Simulation summary

When a Sb(Cu) center in CuSiO3 [Pmma] (1/8 substitution) is calculated with r2SCAN+rVV10 (remark: not the ground state), the net spin moment of the cell is 6 μB and the largest spin moment on one atom is 0.683 μB.
When a neutral H vacancy in Sr4N2HBr [R-3m] (32-atom cell) is calculated with r2SCAN meta-GGA, the net spin moment of the cell is 1 μB and the largest spin moment on one atom is 0.027 μB.
When a Br(Se) center (site 3 of 4) in In3GaSe4 [R3m] (1/16 substitution) is calculated with r2SCAN+D3(BJ) (remark: doubtful: the moment doesn't fit the electron count, so bands are partly filled on this k-mesh), the net spin moment of the cell is 0.556 μB and the largest spin moment on one atom is 0.056 μB.
We ran SCAN+rVV10 on an Au(Cd) center (site 2 of 3) in ScCd3InO6 [R3m] (1/12 substitution) and found that its net spin moment of the cell is 1.001 μB and its largest spin moment on one atom is 0.345 μB.
When a neutral Ag vacancy in Ag2InNiF8 [P2/m] (24-atom cell) is calculated with HSE12, the net spin moment of the cell is 1 μB and the largest spin moment on one atom is 1.682 μB.
We ran r2SCAN+rVV10 on N substituting for O (6-fold site) in Ba3LaRu2O9 [P63/mmc] (1 in 18) and found that its net spin moment of the cell is 7 μB and its largest spin moment on one atom is 1.528 μB.
When a Pt(Si) center in orthorhombic MgSiN2 [Pna2_1] (1/8 substitution) is calculated with r2SCAN meta-GGA, the net spin moment of the cell is 2 μB and the largest spin moment on one atom is 0.632 μB.
We ran optB86b-vdW+U on a Co(Fe) center in NaLa2FeO6 [R-3] (1/4 substitution) and found that its net spin moment of the cell is 11 μB and its largest spin moment on one atom is 2.848 μB.
When a Pt(Sb) center in Sb2Se2Te [R-3m] (1/26 substitution) is calculated with PBE0, the net spin moment of the cell is 1 μB and the largest spin moment on one atom is 0.318 μB.
When an In(Zn) center in Mg5ZnO6 [P-3m1] (1/4 substitution) is calculated with r2SCAN+D3(BJ)-ATM (remark: doubtful), the net spin moment of the cell is 0.125 μB and the largest spin moment on one atom is 0.019 μB.
We ran mTASK on a Nb(Cr) center in MgCoCrS4 [Imma] (1/4 substitution) and found that its net spin moment of the cell is 19 μB and its largest spin moment on one atom is 3.411 μB.
When a neutral Zr vacancy in PbRu2ZrO6 [R3] (40-atom cell) is calculated with HSE12s, the net spin moment of the cell is 12 μB and the largest spin moment on one atom is 1.425 μB.
When a Ni(Ge) center in orthorhombic MgGeN2 [Pna2_1] (1/8 substitution) is calculated with DFT (PBEsol), the net spin moment of the cell is 2 μB and the largest spin moment on one atom is 1.019 μB.
When a neutral V(Mg) center (6-fold site) in Mg2Ge3O8 [P6_3mc] (26 atoms/cell) is calculated with r2SCAN+SOC, the net spin moment of the cell is 2 μB, the largest spin moment on one atom is 0.345 μB and the largest orbital moment on one atom, in size is 0.001 μB.
We ran HSE03 on a neutral Cu interstitial in Ba2TiSnO6 [Fm-3m] (30-atom cell) (remark: doubtful) and found that its net spin moment of the cell is 1 μB.
When a neutral Na(i) center in NaBiZr2O6 [C2/m] (30 atoms/cell) is calculated with AM05, the net spin moment of the cell is 1 μB and the largest spin moment on one atom is 0.427 μB.